Relaxed structures from a DFT study of SiCl4 adsorbed on Si-terminated NbSi2(10-12) precovered with 6.5 CH3 per nm²

They can include metastable forms and reference structures, such as a clean host or a free molecule. Learned potentials proposed many of the starting structures, and made any amorphous part.

A slab (C10Cl4H30Nb27Si61), relaxed in rev-vdW-DF2 with the first 45 atoms held:
132
Lattice="14.3393 0 0 -4.658 10.7008 0 0 0 27.5" pbc="T T F"
Si 10.837 1.617 6
Si 6.56 2.243 6.037
Si -0.275 5.184 6
Si 9.787 5.81 6.037
Si 2.952 8.751 6
Si -1.325 9.377 6.037
Si 13.782 0.504 6.487
Si 2.67 4.071 6.487
Si 5.897 7.638 6.487
Nb 8.364 0.541 6.881
Si 4.105 1.081 6.863
Nb 11.592 4.108 6.881
Si 7.332 4.648 6.863
Nb 0.479 7.674 6.881
Si 10.559 8.215 6.863
Nb 0.284 2.986 7.313
Nb 3.511 6.553 7.313
Nb 6.738 10.12 7.313
Nb 1.702 0.082 7.744
Nb 4.929 3.648 7.744
Nb 8.156 7.215 7.744
Si 9.119 3.031 7.763
Si -1.993 6.598 7.763
Si 1.234 10.165 7.763
Si 12.238 1.901 8.138
Si 1.126 5.468 8.138
Si 4.353 9.035 8.138
Si 6.803 2.023 8.588
Si 2.526 2.649 8.626
Si 10.03 5.59 8.588
Si 5.753 6.216 8.626
Si -1.082 9.157 8.588
Si 8.981 9.783 8.626
Si 9.748 0.911 9.076
Si -1.364 4.478 9.076
Si 1.863 8.045 9.076
Nb 4.331 0.947 9.47
Si 0.071 1.487 9.451
Nb 7.558 4.514 9.47
Si 3.298 5.054 9.451
Nb 10.785 8.081 9.47
Si 6.525 8.621 9.451
Nb 10.589 3.393 9.901
Nb -0.523 6.96 9.901
Nb 2.704 10.526 9.901
Si 5.098 3.435 10.322
Nb 0.903 4.069 10.284
Si 8.322 7 10.332
Nb 4.118 7.618 10.27
Si -2.813 10.566 10.329
Nb 12.014 0.517 10.393
Si 8.168 2.309 10.688
Si 11.435 5.845 10.721
Si 0.315 9.434 10.7
Si 12.863 3.101 11.107
Si 1.733 6.632 11.139
Si 2.728 2.426 11.233
Si 5.961 6.004 11.249
Si 4.978 10.221 11.199
Si 9.146 9.571 11.287
Si 5.683 1.343 11.765
Si 8.942 4.9 11.796
Si -2.187 8.471 11.775
Nb 0.315 1.423 11.976
Si 10.304 1.863 12.038
Nb 3.506 4.939 11.987
Nb 6.703 8.48 11.991
Si -0.673 5.426 12.117
Si 2.533 8.981 12.165
Nb 3.333 0.214 12.425
Nb 6.569 3.785 12.43
Nb 9.799 7.333 12.447
Nb 7.942 0.813 12.793
Nb 11.278 4.308 12.845
Si 4.313 7.276 12.847
Nb 0.116 7.94 12.806
Si 1.188 3.968 12.853
Si 12.346 1.272 13.164
Si 4.167 2.743 13.201
Si 7.417 6.315 13.229
Si -3.708 9.903 13.191
Si -2.171 6.676 13.546
Si 0.993 10.283 13.547
Si 8.91 3.103 13.557
Si 4.643 9.44 13.727
Si 1.966 6.308 13.755
Si -0.824 3.266 13.934
H 3.038 0.733 14.575
H 6.308 4.256 14.566
H 9.582 7.829 14.558
C 3.376 1.81 14.7
C 6.666 5.326 14.711
C 9.955 8.9 14.688
H 7.123 10.037 14.701
C 11.865 0.43 14.816
H 7.608 0.829 14.9
H 10.886 4.341 14.928
H -0.207 7.902 14.914
C 6.558 0.393 15.036
H 2.458 2.343 14.99
C 9.895 3.781 15.062
H 5.761 5.853 15.051
C -1.214 7.379 15.061
H 9.083 9.421 15.101
H 10.892 0.796 15.178
H 5.984 1.225 15.461
H 7.387 5.258 15.538
H -3.615 8.821 15.466
H 12.638 0.634 15.573
H 4.067 1.777 15.554
H 9.293 4.506 15.626
C 2.304 5.919 15.606
H -1.8 8.115 15.626
C 4.649 9.056 15.62
H 10.161 2.939 15.721
H 2.944 5.03 15.716
H -0.961 6.535 15.721
C -0.499 3.086 15.815
H 5.354 8.239 15.838
H 2.06 10.325 15.806
H 3.645 8.729 15.929
H 0.188 2.253 16.029
H 1.36 5.745 16.145
H 2.808 6.773 16.084
H -0.043 4.011 16.201
H 4.925 9.935 16.22
H 12.901 2.916 16.364
Cl 7.678 7.947 17.514
Cl 10.633 6.426 17.589
Cl -3.929 9.668 18.329
Si 9.477 7.861 18.463
Cl 9.192 7.394 20.423

A slab (C10Cl4H30Nb27Si61), relaxed in rev-vdW-DF2 with the first 45 atoms held:
132
Lattice="14.3393 0 0 -4.658 10.7008 0 0 0 27.5" pbc="T T F"
Si 10.837 1.617 6
Si 6.56 2.243 6.037
Si -0.275 5.184 6
Si 9.787 5.81 6.037
Si 2.952 8.751 6
Si -1.325 9.377 6.037
Si 13.782 0.504 6.487
Si 2.67 4.071 6.487
Si 5.897 7.638 6.487
Nb 8.364 0.541 6.881
Si 4.105 1.081 6.863
Nb 11.592 4.108 6.881
Si 7.332 4.648 6.863
Nb 0.479 7.674 6.881
Si 10.559 8.215 6.863
Nb 0.284 2.986 7.313
Nb 3.511 6.553 7.313
Nb 6.738 10.12 7.313
Nb 1.702 0.082 7.744
Nb 4.929 3.648 7.744
Nb 8.156 7.215 7.744
Si 9.119 3.031 7.763
Si -1.993 6.598 7.763
Si 1.234 10.165 7.763
Si 12.238 1.901 8.138
Si 1.126 5.468 8.138
Si 4.353 9.035 8.138
Si 6.803 2.023 8.588
Si 2.526 2.649 8.626
Si 10.03 5.59 8.588
Si 5.753 6.216 8.626
Si -1.082 9.157 8.588
Si 8.981 9.783 8.626
Si 9.748 0.911 9.076
Si -1.364 4.478 9.076
Si 1.863 8.045 9.076
Nb 4.331 0.947 9.47
Si 0.071 1.487 9.451
Nb 7.558 4.514 9.47
Si 3.298 5.054 9.451
Nb 10.785 8.081 9.47
Si 6.525 8.621 9.451
Nb 10.589 3.393 9.901
Nb -0.523 6.96 9.901
Nb 2.704 10.526 9.901
Si 5.098 3.434 10.321
Nb 0.903 4.07 10.284
Si 8.323 7.001 10.33
Nb 4.118 7.619 10.272
Si -2.814 10.566 10.332
Nb 12.014 0.517 10.394
Si 8.168 2.309 10.688
Si 11.436 5.846 10.718
Si 0.315 9.433 10.702
Si 12.863 3.1 11.104
Si 1.733 6.633 11.14
Si 2.727 2.425 11.229
Si 5.958 6.005 11.248
Si 4.979 10.222 11.2
Si 9.147 9.574 11.292
Si 5.684 1.341 11.766
Si 8.941 4.899 11.794
Si -2.188 8.473 11.778
Nb 0.315 1.423 11.979
Si 10.303 1.864 12.039
Nb 3.506 4.941 11.986
Nb 6.705 8.48 11.989
Si -0.671 5.422 12.118
Si 2.534 8.982 12.166
Nb 3.334 0.214 12.43
Nb 6.569 3.785 12.429
Nb 9.797 7.332 12.443
Nb 7.943 0.814 12.795
Nb 11.277 4.307 12.84
Nb 0.115 7.939 12.809
Si 1.196 3.968 12.852
Si 4.311 7.284 12.851
Si 12.346 1.3 13.172
Si 4.169 2.744 13.192
Si 7.415 6.313 13.224
Si -3.712 9.902 13.204
Si -2.174 6.675 13.539
Si 8.909 3.107 13.559
Si 0.997 10.28 13.551
Si 4.662 9.449 13.729
Si 1.974 6.316 13.758
Si -0.82 3.295 13.93
H 3.042 0.725 14.565
H 6.298 4.26 14.564
H 9.576 7.816 14.552
C 3.384 1.802 14.683
C 6.661 5.329 14.707
C 9.939 8.888 14.696
H 7.129 10.079 14.725
C 11.873 0.472 14.834
H 7.61 0.848 14.895
H 10.895 4.339 14.923
H -0.226 7.897 14.925
C 6.577 0.375 15.04
H 2.471 2.337 14.987
H 5.757 5.86 15.045
C 9.896 3.795 15.061
C -1.231 7.37 15.064
H 9.056 9.401 15.097
H 10.905 0.842 15.204
H 5.991 1.179 15.502
H 4.087 1.767 15.526
H 7.38 5.258 15.535
H -3.647 8.806 15.49
H 12.655 0.682 15.58
H 9.301 4.534 15.615
C 2.319 5.918 15.607
H -1.825 8.104 15.624
C 4.714 9.086 15.627
H 10.152 2.959 15.729
H 3.034 5.086 15.708
H -0.981 6.525 15.724
C -0.512 3.173 15.815
H 2.117 10.291 15.785
H 5.52 8.37 15.857
H 3.761 8.636 15.942
H 0.276 2.444 16.057
H 1.386 5.646 16.126
H 2.735 6.803 16.114
H -0.192 4.156 16.196
H 4.875 10.001 16.215
H 12.909 2.888 16.352
Cl -0.595 10.184 17.605
Cl 0.8 0.054 17.794
Cl 2.942 2.548 18.3
Si 2.618 0.555 18.564
Cl 2.657 0.117 20.551

A slab (C10Cl4H30Nb27Si61), relaxed in rev-vdW-DF2 with the first 45 atoms held:
132
Lattice="14.3393 0 0 -4.658 10.7008 0 0 0 27.5" pbc="T T F"
Si 10.837 1.617 6
Si 6.56 2.243 6.037
Si -0.275 5.184 6
Si 9.787 5.81 6.037
Si 2.952 8.751 6
Si -1.325 9.377 6.037
Si 13.782 0.504 6.487
Si 2.67 4.071 6.487
Si 5.897 7.638 6.487
Nb 8.364 0.541 6.881
Si 4.105 1.081 6.863
Nb 11.592 4.108 6.881
Si 7.332 4.648 6.863
Nb 0.479 7.674 6.881
Si 10.559 8.215 6.863
Nb 0.284 2.986 7.313
Nb 3.511 6.553 7.313
Nb 6.738 10.12 7.313
Nb 1.702 0.082 7.744
Nb 4.929 3.648 7.744
Nb 8.156 7.215 7.744
Si 9.119 3.031 7.763
Si -1.993 6.598 7.763
Si 1.234 10.165 7.763
Si 12.238 1.901 8.138
Si 1.126 5.468 8.138
Si 4.353 9.035 8.138
Si 6.803 2.023 8.588
Si 2.526 2.649 8.626
Si 10.03 5.59 8.588
Si 5.753 6.216 8.626
Si -1.082 9.157 8.588
Si 8.981 9.783 8.626
Si 9.748 0.911 9.076
Si -1.364 4.478 9.076
Si 1.863 8.045 9.076
Nb 4.331 0.947 9.47
Si 0.071 1.487 9.451
Nb 7.558 4.514 9.47
Si 3.298 5.054 9.451
Nb 10.785 8.081 9.47
Si 6.525 8.621 9.451
Nb 10.589 3.393 9.901
Nb -0.523 6.96 9.901
Nb 2.704 10.526 9.901
Si 5.098 3.435 10.322
Nb 0.902 4.069 10.284
Si 8.322 7 10.332
Nb 4.118 7.618 10.27
Si -2.813 10.566 10.329
Nb 12.014 0.517 10.393
Si 8.168 2.309 10.688
Si 11.435 5.845 10.721
Si 0.315 9.434 10.7
Si 12.863 3.101 11.107
Si 1.733 6.632 11.139
Si 2.728 2.426 11.233
Si 5.961 6.004 11.249
Si 4.978 10.221 11.199
Si 9.145 9.571 11.287
Si 5.683 1.343 11.765
Si 8.942 4.9 11.796
Si -2.187 8.471 11.775
Nb 0.315 1.423 11.976
Si 10.304 1.863 12.038
Nb 3.505 4.939 11.987
Nb 6.703 8.48 11.991
Si -0.673 5.426 12.117
Si 2.533 8.981 12.165
Nb 3.333 0.214 12.425
Nb 6.569 3.785 12.43
Nb 9.799 7.333 12.447
Nb 7.942 0.813 12.793
Nb 11.278 4.308 12.845
Si 4.313 7.276 12.847
Nb 0.116 7.94 12.806
Si 1.188 3.969 12.853
Si 12.345 1.272 13.164
Si 4.167 2.743 13.201
Si 7.417 6.314 13.229
Si -3.708 9.904 13.191
Si -2.171 6.677 13.546
Si 0.993 10.283 13.546
Si 8.91 3.103 13.557
Si 4.642 9.44 13.727
Si 1.966 6.308 13.755
Si -0.824 3.266 13.934
H 3.038 0.733 14.575
H 6.307 4.255 14.565
H 9.582 7.829 14.558
C 3.375 1.81 14.7
C 6.666 5.325 14.71
C 9.955 8.9 14.688
H 7.123 10.037 14.702
C 11.865 0.43 14.816
H 7.608 0.83 14.9
H 10.886 4.341 14.929
H -0.207 7.902 14.914
C 6.557 0.393 15.036
H 2.457 2.343 14.989
C 9.895 3.781 15.063
H 5.76 5.852 15.051
C -1.214 7.379 15.061
H 9.084 9.422 15.101
H 10.892 0.796 15.178
H 5.983 1.226 15.46
H 7.387 5.256 15.537
H -3.615 8.821 15.466
H 12.638 0.635 15.573
H 4.066 1.777 15.554
H 9.293 4.507 15.626
C 2.304 5.919 15.606
H -1.8 8.115 15.625
C 4.646 9.056 15.619
H 10.161 2.94 15.721
H 2.944 5.03 15.716
H -0.96 6.535 15.721
C -0.5 3.087 15.815
H 5.349 8.237 15.838
H 2.059 10.326 15.806
H 3.641 8.73 15.928
H 0.188 2.254 16.03
H 1.359 5.744 16.145
H 2.807 6.773 16.085
H -0.045 4.012 16.201
H 4.924 9.934 16.22
H 12.9 2.916 16.363
Cl 7.673 7.935 17.501
Cl 10.638 6.434 17.597
Cl -3.952 9.677 18.33
Si 9.466 7.862 18.461
Cl 9.172 7.398 20.42

A slab (C10Cl4H30Nb27Si61), relaxed in rev-vdW-DF2 with the first 45 atoms held:
132
Lattice="14.3393 0 0 -4.658 10.7008 0 0 0 27.5" pbc="T T F"
Si 10.837 1.617 6
Si 6.56 2.243 6.037
Si -0.275 5.184 6
Si 9.787 5.81 6.037
Si 2.952 8.751 6
Si -1.325 9.377 6.037
Si 13.782 0.504 6.487
Si 2.67 4.071 6.487
Si 5.897 7.638 6.487
Nb 8.364 0.541 6.881
Si 4.105 1.081 6.863
Nb 11.592 4.108 6.881
Si 7.332 4.648 6.863
Nb 0.479 7.674 6.881
Si 10.559 8.215 6.863
Nb 0.284 2.986 7.313
Nb 3.511 6.553 7.313
Nb 6.738 10.12 7.313
Nb 1.702 0.082 7.744
Nb 4.929 3.648 7.744
Nb 8.156 7.215 7.744
Si 9.119 3.031 7.763
Si -1.993 6.598 7.763
Si 1.234 10.165 7.763
Si 12.238 1.901 8.138
Si 1.126 5.468 8.138
Si 4.353 9.035 8.138
Si 6.803 2.023 8.588
Si 2.526 2.649 8.626
Si 10.03 5.59 8.588
Si 5.753 6.216 8.626
Si -1.082 9.157 8.588
Si 8.981 9.783 8.626
Si 9.748 0.911 9.076
Si -1.364 4.478 9.076
Si 1.863 8.045 9.076
Nb 4.331 0.947 9.47
Si 0.071 1.487 9.451
Nb 7.558 4.514 9.47
Si 3.298 5.054 9.451
Nb 10.785 8.081 9.47
Si 6.525 8.621 9.451
Nb 10.589 3.393 9.901
Nb -0.523 6.96 9.901
Nb 2.704 10.526 9.901
Nb 12.003 0.485 10.272
Si 5.071 3.432 10.332
Si 8.325 7.001 10.322
Nb 4.13 7.636 10.284
Si -2.789 10.568 10.331
Nb 0.902 4.083 10.394
Si 8.2 2.299 10.701
Si 11.395 5.876 10.688
Si 0.323 9.412 10.719
Si 1.751 6.666 11.104
Si 4.96 10.2 11.139
Si 12.863 3.087 11.201
Si 5.954 5.993 11.231
Si 9.187 9.572 11.248
Si 2.693 2.44 11.294
Si 5.696 1.34 11.777
Si 8.91 4.908 11.767
Si -2.17 8.466 11.795
Nb 0.25 1.347 11.99
Nb 3.543 4.989 11.978
Si -0.81 5.431 12.038
Nb 6.733 8.508 11.984
Si 2.556 8.988 12.113
Si 10.417 1.848 12.166
Nb 3.343 0.198 12.445
Nb 6.56 3.782 12.428
Nb 9.797 7.353 12.429
Nb 8 0.804 12.807
Nb 11.169 4.381 12.795
Nb 0.167 7.872 12.842
Si 12.196 0.147 12.851
Si 4.42 7.535 12.85
Si 4.175 2.77 13.207
Si 1.232 4.859 13.168
Si 7.397 6.315 13.194
Si -3.697 9.88 13.225
Si 1.054 10.239 13.533
Si 8.879 3.146 13.552
Si -2.202 6.674 13.56
Si 12.536 2.311 13.731
Si 5.195 9.875 13.757
Si 2.41 6.847 13.935
H 3.144 0.692 14.573
H 6.281 4.308 14.575
H 9.527 7.825 14.563
C 3.491 1.769 14.71
H 0.664 2.933 14.713
C 6.613 5.387 14.694
C 9.889 8.895 14.707
C 0.748 4.028 14.824
H 7.668 0.764 14.913
H 10.83 4.412 14.9
H -0.216 7.907 14.925
C 6.659 0.24 15.047
C 9.793 3.947 15.041
H 5.694 5.917 14.988
H 8.985 9.425 15.045
H 2.601 2.277 15.103
C -1.214 7.361 15.063
H -0.225 4.395 15.182
H 4.241 1.704 15.51
H 9.207 4.759 15.491
H 7.309 5.36 15.544
H -3.73 8.823 15.535
H 6.06 0.98 15.591
C 12.57 1.948 15.629
H 1.52 4.236 15.58
H -1.81 8.098 15.618
C 5.546 9.467 15.603
H -0.957 6.523 15.729
H 6.146 8.549 15.698
H 2.245 10.101 15.716
H 9.976 3.167 15.793
C 2.736 6.684 15.817
H 13.36 1.218 15.867
H 11.605 1.518 15.936
H 3.435 5.862 16.037
H 6.103 10.294 16.071
H 12.744 2.861 16.217
H 3.181 7.618 16.195
H 4.606 9.338 16.163
H 1.8 6.507 16.368
Cl 6.063 3.289 17.512
Cl 8.738 1.354 17.927
Cl 5.71 0.197 18.686
Si 6.909 1.844 18.676
Cl 7.117 2.544 20.575
